{"formula": "Al4MoTi", "sg": "No. 38", "xc": "PET-OMAD-S (machine-learned potential)", "shear modulus (Hill average) [GPa]": 74.53, "Young's modulus (Hill average) [GPa]": 185.4}
{"formula": "ordered Si1.5Ge0.5C", "sg": "No. 156", "xc": "PET-OMAD-S (machine-learned potential)", "shear modulus (Hill average) [GPa]": 51.66, "Young's modulus (Hill average) [GPa]": 138.1, "elastic constant C11 [GPa]": 219.5, "elastic constant C12 [GPa]": 84.50, "elastic constant C13 [GPa]": 114.5, "elastic constant C33 [GPa]": 205.7}